formula, case, method, remark, result
pair of neutral La and Hg atoms in vacuum, "lowest-energy state found, with respect to the isolated atoms", scalar-relativistic ωB97M-V, not checked against measurements, two-body interaction energy at 1.5 Å separation 44.69 eV; two-body interaction energy at 1.6 Å separation 30.83 eV; two-body interaction energy at 1.8 Å separation 14.99 eV; two-body interaction energy at 2 Å separation 7.289 eV; two-body interaction energy at 2.2 Å separation 3.425 eV; two-body interaction energy at 2.4 Å separation 1.466 eV
an isolated pair of neutral Ne and Zr atoms, "lowest electronic state found, relative to the separate atoms", scalar-relativistic Hartree-Fock, not checked against measurements, two-body interaction energy at 1.8 Å separation 3.041 eV; two-body interaction energy at 2 Å separation 1.473 eV; two-body interaction energy at 2.2 Å separation 0.738 eV; two-body interaction energy at 2.4 Å separation 0.415 eV; two-body interaction energy at 2.6 Å separation 0.262 eV; two-body interaction energy at 2.8 Å separation 0.179 eV
pair of neutral Fe and Hg atoms in vacuum, "lowest-energy state found, with respect to the isolated atoms", scalar-relativistic r2SCAN, not checked against measurements, two-body interaction energy at 1.4 Å separation 32.84 eV; two-body interaction energy at 1.5 Å separation 21.79 eV; two-body interaction energy at 1.6 Å separation 14.23 eV; two-body interaction energy at 1.8 Å separation 5.755 eV; two-body interaction energy at 2 Å separation 2.030 eV; two-body interaction energy at 2.2 Å separation 0.484 eV
pair of neutral He and Si atoms in vacuum, "lowest-energy state found, with respect to the isolated atoms", scalar-relativistic Hartree-Fock, not checked against measurements, two-body interaction energy at 0.05 Å separation 5837.3 eV; two-body interaction energy at 0.07 Å separation 3753.4 eV; two-body interaction energy at 0.1 Å separation 2259.3 eV; two-body interaction energy at 0.125 Å separation 1596.8 eV; two-body interaction energy at 0.15 Å separation 1179.1 eV; two-body interaction energy at 0.2 Å separation 706.7 eV
an isolated pair of neutral Y atoms, "lowest electronic state found, relative to the separate atoms", scalar-relativistic r2SCAN, not checked against measurements, two-body interaction energy at 2.2 Å separation 0.178 eV; two-body interaction energy at 2.4 Å separation -0.655 eV; two-body interaction energy at 2.6 Å separation -1.098 eV
pair of neutral Mo and In atoms in vacuum, "lowest-energy state found, with respect to the isolated atoms", scalar-relativistic CCSD(T), not checked against measurements, two-body interaction energy at 0.9 Å separation 358.6 eV; two-body interaction energy at 1 Å separation 228.5 eV; two-body interaction energy at 1.1 Å separation 150.4 eV; two-body interaction energy at 1.2 Å separation 101.0 eV; two-body interaction energy at 1.3 Å separation 68.47 eV; two-body interaction energy at 1.4 Å separation 46.14 eV
pair of neutral B and Ti atoms in vacuum, "lowest-energy state found, with respect to the isolated atoms", scalar-relativistic Hartree-Fock, not checked against measurements, two-body interaction energy at 0.35 Å separation 729.4 eV; two-body interaction energy at 0.4 Å separation 524.3 eV; two-body interaction energy at 0.45 Å separation 390.3 eV; two-body interaction energy at 0.5 Å separation 297.9 eV; two-body interaction energy at 0.6 Å separation 177.6 eV; two-body interaction energy at 0.7 Å separation 103.2 eV
pair of neutral Mg and Cr atoms in vacuum, "lowest-energy state found, with respect to the isolated atoms", scalar-relativistic LDA, not checked against measurements, two-body interaction energy at 1.6 Å separation 6.206 eV; two-body interaction energy at 1.8 Å separation 2.941 eV; two-body interaction energy at 2 Å separation 1.073 eV; two-body interaction energy at 2.2 Å separation 0.065 eV; two-body interaction energy at 2.4 Å separation -0.430 eV; two-body interaction energy at 2.6 Å separation -0.628 eV
pair of neutral Fe and Cs atoms in vacuum, "lowest-energy state found, with respect to the isolated atoms", scalar-relativistic PBE0, not checked against measurements, two-body interaction energy at 1.3 Å separation 42.00 eV; two-body interaction energy at 1.4 Å separation 27.33 eV; two-body interaction energy at 1.5 Å separation 17.86 eV; two-body interaction energy at 1.6 Å separation 11.74 eV; two-body interaction energy at 1.8 Å separation 5.291 eV; two-body interaction energy at 2 Å separation 2.274 eV
pair of neutral H and Cs atoms in vacuum, "lowest-energy state found, with respect to the isolated atoms", scalar-relativistic CCSD(T), not checked against measurements, two-body interaction energy at 0.7 Å separation 58.26 eV; two-body interaction energy at 0.8 Å separation 37.91 eV; two-body interaction energy at 0.9 Å separation 25.08 eV; two-body interaction energy at 1 Å separation 16.87 eV; two-body interaction energy at 1.1 Å separation 11.65 eV; two-body interaction energy at 1.2 Å separation 7.981 eV
pair of neutral I and Tl atoms in vacuum, "lowest-energy state found, with respect to the isolated atoms", scalar-relativistic CCSD(T), "not checked against measurements; lacks spin-orbit coupling, which matters here", two-body interaction energy at 1.2 Å separation 156.8 eV; two-body interaction energy at 1.3 Å separation 102.9 eV; two-body interaction energy at 1.4 Å separation 68.18 eV; two-body interaction energy at 1.5 Å separation 45.36 eV; two-body interaction energy at 1.6 Å separation 30.07 eV; two-body interaction energy at 1.8 Å separation 12.42 eV
an isolated pair of neutral Mn and Zr atoms, "lowest electronic state found, relative to the separate atoms", scalar-relativistic ωB97M-V, not checked against measurements, two-body interaction energy at 2 Å separation 0.107 eV
pair of neutral Ar and In atoms in vacuum, "lowest-energy state found, with respect to the isolated atoms", scalar-relativistic LDA, not checked against measurements, two-body interaction energy at 1.2 Å separation 64.37 eV; two-body interaction energy at 1.3 Å separation 44.33 eV; two-body interaction energy at 1.4 Å separation 30.49 eV; two-body interaction energy at 1.5 Å separation 20.94 eV; two-body interaction energy at 1.6 Å separation 14.37 eV; two-body interaction energy at 1.8 Å separation 6.769 eV
pair of neutral Ne and Cs atoms in vacuum, "lowest-energy state found, with respect to the isolated atoms", scalar-relativistic Hartree-Fock, not checked against measurements, two-body interaction energy at 1.2 Å separation 43.73 eV; two-body interaction energy at 1.3 Å separation 30.90 eV; two-body interaction energy at 1.4 Å separation 22.35 eV; two-body interaction energy at 1.5 Å separation 16.35 eV; two-body interaction energy at 1.6 Å separation 11.96 eV; two-body interaction energy at 1.8 Å separation 6.295 eV
an isolated pair of neutral Kr and Rb atoms, "lowest electronic state found, relative to the separate atoms", scalar-relativistic LDA, not checked against measurements, two-body interaction energy at 2.2 Å separation 3.539 eV; two-body interaction energy at 2.4 Å separation 1.720 eV; two-body interaction energy at 2.6 Å separation 0.797 eV; two-body interaction energy at 2.8 Å separation 0.342 eV; two-body interaction energy at 3 Å separation 0.126 eV; two-body interaction energy at 3.25 Å separation 0.012 eV
pair of neutral Kr and Cd atoms in vacuum, "lowest-energy state found, with respect to the isolated atoms", scalar-relativistic Hartree-Fock, not checked against measurements, two-body interaction energy at 2.2 Å separation 3.409 eV; two-body interaction energy at 2.4 Å separation 2.043 eV; two-body interaction energy at 2.6 Å separation 1.266 eV; two-body interaction energy at 2.8 Å separation 0.801 eV; two-body interaction energy at 3 Å separation 0.512 eV; two-body interaction energy at 3.25 Å separation 0.293 eV
pair of neutral Br and Ir atoms in vacuum, "lowest-energy state found, with respect to the isolated atoms", scalar-relativistic LDA, not checked against measurements, two-body interaction energy at 0.8 Å separation 557.2 eV; two-body interaction energy at 0.9 Å separation 342.1 eV; two-body interaction energy at 1 Å separation 211.7 eV
pair of neutral Mn and Pt atoms in vacuum, "lowest-energy state found, with respect to the isolated atoms", scalar-relativistic MP2, "not checked against measurements; lacks spin-orbit coupling, which matters here", two-body interaction energy at 1 Å separation 146.6 eV; two-body interaction energy at 1.1 Å separation 89.02 eV; two-body interaction energy at 1.2 Å separation 53.68 eV; two-body interaction energy at 1.3 Å separation 32.12 eV; two-body interaction energy at 1.5 Å separation 11.32 eV; two-body interaction energy at 1.6 Å separation 6.970 eV
pair of neutral H and Kr atoms in vacuum, "lowest-energy state found, with respect to the isolated atoms", scalar-relativistic PBE0, not checked against measurements, two-body interaction energy at 2 Å separation 0.479 eV; two-body interaction energy at 2.2 Å separation 0.273 eV; two-body interaction energy at 2.4 Å separation 0.154 eV; two-body interaction energy at 2.6 Å separation 0.085 eV
an isolated pair of neutral C and Tl atoms, "lowest electronic state found, relative to the separate atoms", scalar-relativistic LDA, not checked against measurements, two-body interaction energy at 0.5 Å separation 787.0 eV; two-body interaction energy at 0.6 Å separation 441.5 eV; two-body interaction energy at 0.7 Å separation 254.0 eV
an isolated pair of neutral F and Tc atoms, "lowest electronic state found, relative to the separate atoms", scalar-relativistic PBE0, not checked against measurements, two-body interaction energy at 0.5 Å separation 777.9 eV; two-body interaction energy at 0.6 Å separation 423.4 eV; two-body interaction energy at 0.7 Å separation 231.1 eV; two-body interaction energy at 0.8 Å separation 130.0 eV; two-body interaction energy at 0.9 Å separation 75.34 eV; two-body interaction energy at 1 Å separation 44.27 eV
an isolated pair of neutral Sr and Nb atoms, "lowest electronic state found, relative to the separate atoms", scalar-relativistic PBE0, not checked against measurements, two-body interaction energy at 0.3 Å separation 9640.3 eV; two-body interaction energy at 0.35 Å separation 6448.3 eV; two-body interaction energy at 0.4 Å separation 4544.9 eV; two-body interaction energy at 0.45 Å separation 3289.9 eV; two-body interaction energy at 0.5 Å separation 2347.9 eV; two-body interaction energy at 0.6 Å separation 1285.1 eV
pair of neutral H and Al atoms in vacuum, "lowest-energy state found, with respect to the isolated atoms", scalar-relativistic PBE0, not checked against measurements, two-body interaction energy at 0.05 Å separation 2741.3 eV; two-body interaction energy at 0.07 Å separation 1769.0 eV; two-body interaction energy at 0.1 Å separation 1072.4 eV; two-body interaction energy at 0.125 Å separation 762.1 eV; two-body interaction energy at 0.15 Å separation 564.1 eV; two-body interaction energy at 0.2 Å separation 335.5 eV
pair of neutral Mo and Hg atoms in vacuum, "lowest-energy state found, with respect to the isolated atoms", scalar-relativistic MP2, not checked against measurements, two-body interaction energy at 2.4 Å separation 0.488 eV; two-body interaction energy at 2.6 Å separation -0.066 eV; two-body interaction energy at 2.8 Å separation -0.252 eV
pair of neutral B and K atoms in vacuum, "lowest-energy state found, with respect to the isolated atoms", scalar-relativistic MP2, not checked against measurements, two-body interaction energy at 1.3 Å separation 9.064 eV; two-body interaction energy at 1.4 Å separation 6.566 eV; two-body interaction energy at 1.5 Å separation 4.823 eV; two-body interaction energy at 1.6 Å separation 3.512 eV; two-body interaction energy at 1.8 Å separation 1.636 eV; two-body interaction energy at 2 Å separation 0.445 eV
an isolated pair of neutral In and Sn atoms, "lowest electronic state found, relative to the separate atoms", scalar-relativistic PBE0, not checked against measurements, two-body interaction energy at 0.35 Å separation 9164.9 eV; two-body interaction energy at 0.4 Å separation 6362.9 eV; two-body interaction energy at 0.45 Å separation 4623.2 eV; two-body interaction energy at 0.5 Å separation 3445.2 eV; two-body interaction energy at 0.6 Å separation 1959.6 eV; two-body interaction energy at 0.7 Å separation 1133.3 eV
pair of neutral Co and Sb atoms in vacuum, "lowest-energy state found, with respect to the isolated atoms", scalar-relativistic ωB97M-V, not checked against measurements, two-body interaction energy at 0.3 Å separation 8601.6 eV; two-body interaction energy at 0.35 Å separation 5802.7 eV; two-body interaction energy at 0.4 Å separation 4051.0 eV; two-body interaction energy at 0.45 Å separation 2923.0 eV; two-body interaction energy at 0.5 Å separation 2100.2 eV; two-body interaction energy at 0.6 Å separation 1116.9 eV
pair of neutral Rb and Sn atoms in vacuum, "lowest-energy state found, with respect to the isolated atoms", scalar-relativistic CCSD(T), not checked against measurements, two-body interaction energy at 0.9 Å separation 354.2 eV; two-body interaction energy at 1 Å separation 227.6 eV; two-body interaction energy at 1.1 Å separation 151.6 eV; two-body interaction energy at 1.2 Å separation 103.7 eV; two-body interaction energy at 1.3 Å separation 72.07 eV; two-body interaction energy at 1.4 Å separation 50.48 eV
pair of neutral Co and Hg atoms in vacuum, "lowest-energy state found, with respect to the isolated atoms", scalar-relativistic r2SCAN, not checked against measurements; r2SCAN's free Co atom has a configuration that isn't the lowest in CCSD(T), two-body interaction energy at 1.6 Å separation 13.10 eV; two-body interaction energy at 1.8 Å separation 4.903 eV; two-body interaction energy at 2 Å separation 1.357 eV; two-body interaction energy at 2.2 Å separation -0.034 eV; two-body interaction energy at 2.4 Å separation -0.484 eV
pair of neutral Cr and La atoms in vacuum, "lowest-energy state found, with respect to the isolated atoms", scalar-relativistic ωB97M-V, not checked against measurements, two-body interaction energy at 0.3 Å separation 8383.8 eV; two-body interaction energy at 0.35 Å separation 5660.2 eV; two-body interaction energy at 0.4 Å separation 3977.2 eV; two-body interaction energy at 0.45 Å separation 2843.2 eV; two-body interaction energy at 0.5 Å separation 2032.9 eV; two-body interaction energy at 0.6 Å separation 1091.1 eV
pair of neutral Cu and Cd atoms in vacuum, "lowest-energy state found, with respect to the isolated atoms", scalar-relativistic PBE0, not checked against measurements, two-body interaction energy at 2.2 Å separation -0.138 eV; two-body interaction energy at 2.4 Å separation -0.499 eV
pair of neutral Ta and Ir atoms in vacuum, "lowest-energy state found, with respect to the isolated atoms", scalar-relativistic ωB97M-V, "not checked against measurements; lacks spin-orbit coupling, which matters here", two-body interaction energy at 1.8 Å separation -1.336 eV; two-body interaction energy at 2 Å separation -4.021 eV